We ran r²SCAN+rVV10 on Cr(Bi) in paraguanajuatite (Bi₂Se₃) and found that its minimum Cr–Se interatomic distance in charge state 0 is 2.57 angstrom and its distance of the Cr atom from the lattice site, charge 0 is 0.31 angstrom.